Computed values

| crystal | case | method | remark | result |
|---|---|---|---|---|
| FeSi-type CoSi | Cd-for-Si substitution (CdSi), 1/16 substitution | AM05 | doubtful: it includes the strain energy of another functional's geometry | substitution energy 3.5 eV |
| L12 FePd₃ (311) surface | 5.8 Å thick film | hybrid DFT (HSE06) | doubtful: the cells may be in different spin or electronic states, so their differences needn't come from the stated change | magnetic moment 1.1 Bohr magnetons per atom |